{"formula": "monoclinic indium gallium zinc oxide InGaZnO4", "sg": "P2/m, monoclinic", "case": "zinc on the gallium site complexed with lithium incorporated on the zinc sublattice, Ga and Zn ordered in rows, charge +1, spin 3/2, about C1 symmetry, nucleus: Zn with 5 O at 1.94 to 2.20 Å, part of the defect, 5.18 Å from the atom with the most spin", "xc": "HSE06", "remark": "the isotropic part lacks core polarization", "⁶⁷Zn HFC tensor eigenvalue of least magnitude [MHz]": -8.16, "intermediate-magnitude principal value of the ⁶⁷Zn hyperfine tensor [MHz]": -8.85, "principal component of A(⁶⁷Zn) with the largest absolute value [MHz]": -8.98}
{"formula": "zinc oxide ZnO", "case": "hydrogen interstitial complexed with silver incorporated on the zinc sublattice, charge +1, spin 1/2, about Cs symmetry, nucleus: Zn with 4 O at 1.94 to 2.01 Å, 3.03 Å from the atom with the most spin, mean of 2 alike", "xc": "HSE06", "remark": "sensitive to the k-mesh; the isotropic part lacks core polarization", "⁶⁷Zn HFC tensor eigenvalue of least magnitude [MHz]": -5.20, "intermediate-magnitude principal value of the ⁶⁷Zn hyperfine tensor [MHz]": -7.19, "principal component of A(⁶⁷Zn) with the largest absolute value [MHz]": -8.42}